r2SCAN meta-GGA gives NaMgAs in P4/nmm a theoretical band gap of 1.70 eV.

r2SCAN meta-GGA predicts that AgMnSnS4 in Imma has a theoretical band gap of 0.19 eV.

r2SCAN+rVV10 gives AlSiSe in R-3m a theoretical band gap of 1.39 eV.

r2SCAN+rVV10 predicts that BaInP in Pnma has a theoretical band gap of 0.00 eV.

r2SCAN meta-GGA gives T′-La2PdO4 in I4/mmm a theoretical band gap of 0.00 eV.

r2SCAN meta-GGA predicts that Ac3Au2 in Pnma has a theoretical band gap of 0.00 eV.

r2SCAN meta-GGA predicts that Y2HfO5 in Pnma has a theoretical band gap of 4.29 eV.

r2SCAN meta-GGA predicts that barium pentafluoroaluminate (BaAlF5) in P212121 has a theoretical band gap of 8.69 eV.